r²SCAN run on O8Sn3W [Immm, #71] finished: mean distance from W to its 6 nearest neighbours = 2.006 Å
LDA run on NbW3O8 [C222] finished: mean distance from W to its 6 nearest neighbours = 2.009 Å
LDA run on Hf5Mo2N8W [Pm, #6] finished: mean distance from W to its 6 nearest neighbours = 2.179 Å, mean distance from Hf to its 6 nearest neighbours = 2.230 Å
PBEsol run on HfMoO8TiW [Pm, #6] finished: mean distance from W to its 6 nearest neighbours = 2.001 Å, mean distance from Mo to its 6 nearest neighbours = 2.031 Å